First-principles data

compound; space group; case; method; formation energy [eV per atom]; measured
AlSc2Te2Br5; C2/m, No. 12; -; r2SCAN+D4; -1.48; -
Sc2Ca3Si3O12 garnet; -; -; r2SCAN; -3.46; -
Cs2CoMnS4 (cesium cobalt manganese sulfide); Imm2, No. 44; -; r2SCAN; -1.06; -
Li6Mn2O5; C2; -; r2SCAN; -1.94; -
KBa3GeCl3; Pm-3m; -; HSEsol; -1.78; -
NaMgAlN2; P2/m; -; r2SCANh; -0.94; -
Ta2BS2; P-3m1, No. 164; -; r2SCAN+rVV10; -1.06; -
LaRh4Be4; P42/n; -; r2SCAN; -0.54; -
La3SbTe3; C2, No. 5; -; r2SCAN; -1.79; -
Tl2OsBr6; I4/m; -; r2SCAN; -0.62; -
ZrCo4P2; P42/mnm; no spin; r2SCAN; -0.64; -
Be11SiB2C4; P-4m2; -; r2SCAN+rVV10; -0.17; -
WOsB4 (tungsten osmium boride); P-6m2, No. 187; -; PBE; -0.29; -
Cs3MnAs2 (cesium manganese arsenide); Ibam, No. 72; -; r2SCAN+rVV10; -0.52; -
TmCuAu6; Fm-3m; -; r2SCAN; -0.27; -
rock-salt CoO; -; -; r2SCAN+U; -1.23; formation enthalpy -237.9 kJ/mol (cubic, 298.15 K)